Calculated properties

compound	symmetry	system	method	remark	E_form [eV atom⁻¹]	experiment
Nb3Ga	Pm-3m, no. 221	-	PET-MAD-S 1.6 (machine-learned potential)	-	-0.23	-
IrMnCoSi	F-43m, no. 216	-	MACE-MPA-0 (machine-learned potential)	-	-0.43	-
WMoS4	P-6m2	-	vdW-DF-cx	doubtful: it includes the strain energy of another functional's geometry	-1.07	-
Sn3GeSe4	Cm, no. 8	-	r²SCAN	doubtful: it includes the strain energy of another functional's geometry	-0.20	-
Hf3W2N5	R-3m, no. 166	-	PBEsol	-	-1.20	-
LuYIn4Ga2	Pmm2, no. 25	-	PBE	doubtful: it includes the strain energy of another functional's geometry	-0.39	-
Sr2ZrTiO6	P4/mbm	-	PBE	-	-3.21	-
CsRbGeBr3I3	C2	-	PET-OMAD-S (machine-learned potential)	-	-1.08	-
GeBi2S2Te2	I-4m2, no. 119	-	LDA	doubtful: it includes the strain energy of another functional's geometry	-0.08	-
FeNiB	Cm, no. 8	-	PBE	-	-0.25	-
CGe2Si7	R3m, no. 160	-	PBEsol	-	0.21	-
NbMo3Se8	Imm2, no. 44	-	PBE+D3(BJ)	-	-0.72	-
ZrTiS4	P-3m1	-	r²SCAN+rVV10	doubtful: it includes the strain energy of another functional's geometry	-1.69	-
ScGaN2	P3m1	-	r²SCAN	-	-1.22	-
AuBiSe2	P3m1, no. 156	-	revPBE+D3(BJ)	-	0.11	-
CoAl4	I4/m, no. 87	-	revPBE	doubtful: it includes the strain energy of another functional's geometry	-0.15	CoAl4 (phase not stated): formation enthalpy = -38.5 kcal/mol (298 K)
LaNiZn	P-62m, no. 189	-	PBE	-	-0.39	-
AlIn3As4	Cm	-	SCAN	doubtful: it includes the strain energy of another functional's geometry	-0.37	-
Co4NiGe10	I4/mmm, no. 139	-	PBE	-	-0.07	-
HfZrV2O8	C222, no. 21	-	PBEsol	-	-2.93	-
CdZnAl4O8	F-43m, no. 216	-	MACE-MPA-0 (machine-learned potential)	-	-2.67	-
Gd3Cu8Pb4	P63mc	-	PBE+U	-	-0.14	-
W3Mo5N8	Cm, no. 8	-	vdW-DF-cx	doubtful: it includes the strain energy of another functional's geometry	-0.58	-
InVP2Cl2	Pm, no. 6	-	r²SCAN	doubtful: it includes the strain energy of another functional's geometry	-0.64	-
ScBN2	Amm2, no. 38	-	rev-vdW-DF2	-	-1.22	-
TiPt7Si5Ge3	Pm, no. 6	-	PBEsol	-	-0.62	-
PbSnO2Se	I4mm, no. 107	-	PBEsol	-	-0.91	-
Ga3PAs2	Cm, no. 8	Cm order	MACE-MPA-0 (machine-learned potential)	-	-0.38	-
EuSrSe2	P4/mmm, no. 123	-	r²SCAN	doubtful: it includes the strain energy of another functional's geometry	-2.36	-
corundum-type Ti2O3	R-3c	-	r²SCAN	doubtful: it includes the strain energy of another functional's geometry	-3.17	formation enthalpy = -1520.8 kJ/mol (s-A (low-temperature), 298 K)
ScVH2	Pmmm, no. 47	-	PET-OMat-S (machine-learned potential)	-	-0.21	-
CdTe5	Pmna	-	LDA	doubtful: it includes the strain energy of another functional's geometry	0.08	-